{"formula": "AlGa₂N₃", "sg": "Imm2", "xc": "r2SCAN+rVV10", "density [g cm⁻³]": 5.25, "E_compound − E_competing phases [meV per atom]": 12, "crystal binding energy relative to isolated atoms [eV atom⁻¹]": 5.05}
{"formula": "In₂BaO₄", "sg": "P6₃22", "xc": "DFT-r2SCAN", "density [g cm⁻³]": 5.30, "E_compound − E_competing phases [meV per atom]": 223, "crystal binding energy relative to isolated atoms [eV atom⁻¹]": 4.55}
{"formula": "Ca₆Rb₂Si₄O₁₅", "sg": "P2/c", "xc": "DFT-r2SCAN", "density [g cm⁻³]": 3.54, "E_compound − E_competing phases [meV per atom]": 9, "crystal binding energy relative to isolated atoms [eV atom⁻¹]": 5.92}
{"formula": "cupromolybdite (Mo₂Cu₃O₉)", "xc": "DFT-r2SCAN", "density [g cm⁻³]": 4.51, "E_compound − E_competing phases [meV per atom]": 10, "crystal binding energy relative to isolated atoms [eV atom⁻¹]": 4.98}
{"formula": "Ni₃Sc₂Ge₄", "sg": "Cmce", "xc": "DFT-r2SCAN", "density [g cm⁻³]": 7.00, "E_compound − E_competing phases [meV per atom]": 40, "crystal binding energy relative to isolated atoms [eV atom⁻¹]": 4.76, "D(EF) [per eV per atom]": 0.52}
{"formula": "half-Heusler LaPtBi", "sg": "F-43m", "xc": "r2SCAN+rVV10", "density [g cm⁻³]": 10.96, "E_compound − E_competing phases [meV per atom]": -56, "crystal binding energy relative to isolated atoms [eV atom⁻¹]": 5.45, "D(EF) [per eV per atom]": 0.00}
{"formula": "AgCuCa₃", "sg": "P2₁/m", "xc": "DFT-r2SCAN", "density [g cm⁻³]": 3.47, "E_compound − E_competing phases [meV per atom]": 13, "crystal binding energy relative to isolated atoms [eV atom⁻¹]": 2.77, "D(EF) [per eV per atom]": 0.62}
{"formula": "Cu₂SiTe₂Se", "sg": "Cmc2₁", "xc": "r2SCAN+rVV10", "density [g cm⁻³]": 5.69, "E_compound − E_competing phases [meV per atom]": 63, "crystal binding energy relative to isolated atoms [eV atom⁻¹]": 3.61}
{"formula": "Ba₈HfW₁₆O₇₂Te₇", "sg": "Cm", "xc": "DFT-r2SCAN", "density [g cm⁻³]": 6.70, "E_compound − E_competing phases [meV per atom]": 12, "crystal binding energy relative to isolated atoms [eV atom⁻¹]": 5.92}
{"formula": "C15 Mo₂Zr", "xc": "DFT-r2SCAN", "density [g cm⁻³]": 8.60, "E_compound − E_competing phases [meV per atom]": -106, "crystal binding energy relative to isolated atoms [eV atom⁻¹]": 5.77, "D(EF) [per eV per atom]": 0.50, "experimental value": "density 8605 kg/m³ (C15 Laves, polycrystal, X-ray density)"}
{"formula": "TaSn₄Hg₃Ag₈Se₁₆", "sg": "P1", "xc": "r2SCAN+rVV10", "density [g cm⁻³]": 6.49, "E_compound − E_competing phases [meV per atom]": 90, "crystal binding energy relative to isolated atoms [eV atom⁻¹]": 3.16}
{"formula": "Al₄CoEr₂Ge₂", "sg": "I4/mmm", "xc": "DFT-r2SCAN", "density [g cm⁻³]": 6.67, "E_compound − E_competing phases [meV per atom]": -54, "D(EF) [per eV per atom]": 0.19}
{"formula": "Al₂NiGd", "sg": "Cmcm", "xc": "DFT-r2SCAN", "density [g cm⁻³]": 6.22, "E_compound − E_competing phases [meV per atom]": -24, "crystal binding energy relative to isolated atoms [eV atom⁻¹]": 4.60, "D(EF) [per eV per atom]": 0.45}
{"formula": "ordered Mg₀.₂₅Zn₀.₇₅S", "sg": "P4̄3m", "xc": "DFT-r2SCAN", "density [g cm⁻³]": 3.56, "E_compound − E_competing phases [meV per atom]": 19, "crystal binding energy relative to isolated atoms [eV atom⁻¹]": 3.38}
{"formula": "RhNb", "sg": "Pmma", "xc": "DFT-r2SCAN", "density [g cm⁻³]": 10.39, "E_compound − E_competing phases [meV per atom]": 5, "crystal binding energy relative to isolated atoms [eV atom⁻¹]": 6.38, "D(EF) [per eV per atom]": 0.83}
{"formula": "AlPdPu", "sg": "Imma", "xc": "DFT-r2SCAN", "density [g cm⁻³]": 10.96, "E_compound − E_competing phases [meV per atom]": 10, "crystal binding energy relative to isolated atoms [eV atom⁻¹]": 4.34, "D(EF) [per eV per atom]": 1.16}
{"formula": "K₅Se₃", "sg": "I4/m", "xc": "r2SCAN+rVV10", "density [g cm⁻³]": 2.93, "E_compound − E_competing phases [meV per atom]": -11, "crystal binding energy relative to isolated atoms [eV atom⁻¹]": 2.85}
{"formula": "AgAlSiTe4", "sg": "I-4", "xc": "r2SCAN+rVV10", "density [g cm⁻³]": 5.26, "E_compound − E_competing phases [meV per atom]": -7, "crystal binding energy relative to isolated atoms [eV atom⁻¹]": 3.38}
{"formula": "CaCu3Mn2Ru2O12", "sg": "Pn-3", "xc": "DFT-r2SCAN", "density [g cm⁻³]": 6.22, "E_compound − E_competing phases [meV per atom]": 14, "crystal binding energy relative to isolated atoms [eV atom⁻¹]": 4.89, "D(EF) [per eV per atom]": 0.22}
{"formula": "Al₄ThC₄", "sg": "I4/m", "xc": "DFT-r2SCAN", "density [g cm⁻³]": 5.72, "E_compound − E_competing phases [meV per atom]": -28, "crystal binding energy relative to isolated atoms [eV atom⁻¹]": 5.97}
{"formula": "Sc3C", "sg": "R-3m", "xc": "r2SCAN+rVV10", "density [g cm⁻³]": 3.08, "E_compound − E_competing phases [meV per atom]": 80, "crystal binding energy relative to isolated atoms [eV atom⁻¹]": 5.45, "D(EF) [per eV per atom]": 0.71}
{"formula": "In₂Zn₃Se₆", "sg": "P3m1", "xc": "r2SCAN+rVV10", "density [g cm⁻³]": 5.53, "E_compound − E_competing phases [meV per atom]": 66, "crystal binding energy relative to isolated atoms [eV atom⁻¹]": 3.12}
{"formula": "Y5Mo2O12", "sg": "C2", "xc": "r2SCAN+U", "density [g cm⁻³]": 5.48, "E_compound − E_competing phases [meV per atom]": -6}
{"formula": "Sc₄Sb₃S", "sg": "R3̄m", "xc": "r2SCAN+rVV10", "density [g cm⁻³]": 5.18, "E_compound − E_competing phases [meV per atom]": 50, "crystal binding energy relative to isolated atoms [eV atom⁻¹]": 4.88, "D(EF) [per eV per atom]": 0.27}